Computed values

cubic Nb$_{3}$Pt(111)/hexagonal CaAgP(10$\bar{1}$0) junction
functional: r2SCAN+rVV10
shortest distance across: 2.51 Å
interface dipole: 0.401 eV

cubic Mg$_{2}$Sn(111)/rhombohedral RbDyO$_{2}$(0001) junction
functional: r2SCAN+rVV10
work of separation: 0.173 J/m²
shortest distance across: 3.72 Å
interface dipole: 1.15 eV

P63/mmc NbSe2(0001) on P63mc CdS(10-10)
functional: r2SCAN+rVV10 with HSE06 band edges
remark: this method failed a lab check: a barrier's change between two metals on one substrate
electron barrier: 1.26 eV
hole barrier: 0.928 eV

hexagonal YSi$_{2}$(10$\bar{1}$1)/tetragonal AgTcO$_{4}$(001) junction
functional: r2SCAN+rVV10
remark: this method failed a lab check: work of separation
work of separation: 2.24 J/m²

Im-3m Li(110) on Fd-3m MgAl2O4(110)
functional: r2SCAN+rVV10
shortest distance across: 1.82 Å
interface dipole: 0.312 eV

tetragonal Ta$_{2}$Ni(110) deposited on monoclinic As$_{2}$Se$_{3}$(010)
functional: r2SCAN+rVV10 with HSE06 band edges
remark: this method failed a lab check: a barrier's change between two metals on one substrate
electron barrier: 1.02 eV
hole barrier: 0.943 eV

tetragonal Pt$_{3}$Ge(211)/cubic TiC(100) junction, coincidence cell 2
functional: r2SCAN+rVV10
work of separation: 3.00 J/m²
shortest distance across: 2.03 Å
contact potential: 0.567 eV

Mn5Si3-type Y$_{5}$Si$_{3}$(10$\bar{1}$0) deposited on rhombohedral double perovskite Ba$_{2}$BiSbO$_{6}$(10$\bar{1}$4)
functional: r2SCAN+rVV10 with HSE06 band edges
remark: this method failed a lab check: a barrier's change between two metals on one substrate
electron barrier: 1.27 eV
hole barrier: 1.43 eV

Zr5Ge3 on SiGe(001)
functional: r²SCAN
interface energy: 0.747 J/m²

film of rhombohedral CsICl$_{2}$(01$\bar{1}$2) on cuprite Cu$_{2}$O(111)
functional: r2SCAN+rVV10 with HSE06 band edges
valence offset (film less substrate): -1.42 eV
conduction offset (film less substrate): -0.167 eV

cubic Cu$_{3}$Au(100)/tetragonal Zr$_{2}$Si(101) junction
functional: r2SCAN+rVV10
work of separation: 3.52 J/m²
shortest distance across: 2.31 Å
contact potential: 1.22 eV

B2 TbZn(100)/face-centered cubic Rh(100) junction
functional: r2SCAN+rVV10
work of separation: 4.59 J/m²
shortest distance across: 2.39 Å
contact potential: -0.833 eV